compound  space group  method  calculated VBM–CBM gap [eV]
Ag2ZnSnS4  I-42m  DFT-HSE06  1.3